DFT results

We ran r2SCAN molecular dynamics on one impact of a neutral 35 eV Ar atom on reconstructed a-Al2O3 surface with F (impinging along the normal 0.1 Å from the top atom (F), path 0.07 Å from F raised 1.3 Å above the top and 0.98 Å from Al at the top, 0 K substrate, snapshot at maximum force on the projectile) (remark: one trajectory, not a mean; a learned potential made the glass) and found that its force experienced by the projectile is 38.3 eV/Å, its d(projectile–nearest F) is 1.43 Å, its depth z of the projectile (z = 0 at the topmost host atom, z > 0 below) is -2.45 Å and its kinetic energy E_kin of the bombarding particle is 13.59 eV.